Simulation summary

## antiperovskite CCo$_{3}$Mg, ferromagnetic (111) sheets with alternating magnetization
PBE results
electronic density of states near the Fermi level (within about 0.4 eV): 0.947 states/eV per atom
maximum local spin moment: 0.000 Bohr magnetons
total energy with respect to the ferromagnetically initialised solution: 16.23 meV per Co atom

## trigonal ReW3Se4Te4 (P3m1)
r2SCAN results
electronic density of states near the Fermi level (within about 0.4 eV): 0.169 states/eV per atom
spin polarisation in the vicinity of the Fermi level: 59.09 %
maximum local spin moment: 0.988 Bohr magnetons

## elemental tin (Pm$\bar{3}$m)
vdW-DF2 results
electronic density of states near the Fermi level (within about 0.4 eV): 0.712 states/eV per atom

## Cu3Al (P-3m1)
r2SCAN results
electronic density of states near the Fermi level (within about 0.4 eV): 0.291 states/eV per atom

## Hf$_{2}$NbO$_{8}$Zr (Pmm2), ε$_{biax}$ = -1% in the (001) plane
PBE results
remark: doubtful: the average over energy may be far from the value at the Fermi level itself, and can even change the other way
electronic density of states near the Fermi level (within about 0.4 eV): 0.264 states/eV per atom

## C$_{3}$HfVW (P$\bar{3}$m1), under 5 GPa pressure
PBE results
electronic density of states near the Fermi level (within about 0.4 eV): 0.429 states/eV per atom

## SSb$_{4}$Se (P$\bar{3}$m1)
rev-vdW-DF2 results
remark: doubtful
electronic density of states near the Fermi level (within about 0.4 eV): 0.457 states/eV per atom

## Mn2PtGa (Pmmm), -1% uniaxial strain along [010]
PBEsol results
electronic density of states near the Fermi level (within about 0.4 eV): 0.773 states/eV per atom
maximum local spin moment: 3.063 Bohr magnetons
strain energy: 0.598 meV/atom
uniaxial normal stress (compression negative): -1.356 GPa

## Sb$_{3}$Th$_{5}$ (P6$_{3}$/mcm), under 8 GPa pressure
r²SCAN+D3(BJ)-ATM results
electronic density of states near the Fermi level (within about 0.4 eV): 0.961 states/eV per atom

## Pt$_{3}$SSe$_{7}$Ti (P3m1), +2.4% biaxial strain parallel to (11$\bar{2}$0), zero out-of-plane strain
PBE+D3(BJ) results
remark: doubtful
electronic density of states near the Fermi level (within about 0.4 eV): 0.291 states/eV per atom

## Lu$_{2}$Mg$_{9}$Sc (P$\bar{3}$m1)
RPBE results
electronic density of states near the Fermi level (within about 0.4 eV): 0.795 states/eV per atom
Hill shear modulus: 15.26 GPa
polycrystalline Young's modulus (Hill): 40.70 GPa
stiffness matrix element C11: 81.53 GPa
stiffness matrix element C12: 27.22 GPa
stiffness matrix element C13: 14.17 GPa

## Mo$_{2}$Se$_{3}$Te$_{5}$W$_{2}$ (Pm), uniaxial [010] strain of +0.5%
r²SCAN+rVV10 results
electronic density of states near the Fermi level (within about 0.4 eV): 0.264 states/eV per atom
strain energy: 0.223 meV/atom
uniaxial normal stress (compression negative): 0.551 GPa